Calculated properties

Calculations on a (110) slab of Cu₂SiO₃ (space group Cmc2₁, #36) (14.0 Å film) with DFT-LDA yield an electron affinity (EA) of 5.19 eV.

With rev-vdW-DF2, we obtain for a sheet of WMoTe3Se (remark: doubtful) an electron affinity (EA) of 3.80 eV.

Calculations on a (010) slab of double perovskite LiLa₂SbO₆ (11.5 Å film) with DFT (r2SCAN) yield an electron affinity (EA) of 3.07 eV.

With DFT (r2SCAN), we obtain for a (100) slab of Ga₄AlN₃P₂ (space group C2, #5) (7.7 Å film) (remark: doubtful: the cells may differ in a second way, such as a distortion that only some of them made, so their differences needn't come from the stated change) an electron affinity (EA) of 4.71 eV.